First-principles data

threefold-coordinated Si atom with one dangling bond and three C neighbours, near the interface between SiO2 and 4H-SiC(1-100), 0.2 Å into the 4H-SiC from interface 1, total charge 0, reaction: Si• + HF → Si-F + H; r²SCAN (remark: one path at one site in one model; not checked against measurements); asymptotic reaction energy (separated reactants to separated products): -0.56 eV
sinoite (disilicon dinitride oxide), aluminum atom occupying a silicon lattice site paired with an aluminum atom occupying a silicon lattice site (Al_{Si}–Al_{Si}), charge +1, spin 3/2, about C1 symmetry, nucleus: Si with 1 O at 1.61 Å and 3 N at 1.70 to 1.77 Å, 3.51 Å from the atom with the most spin; HSE06 (remark: the isotropic part lacks core polarization); isotropic hyperfine constant a(²⁹Si): 8.86 MHz; anisotropic part b of the silicon-29 hyperfine interaction (where A∥ = a + 2b): -0.14 MHz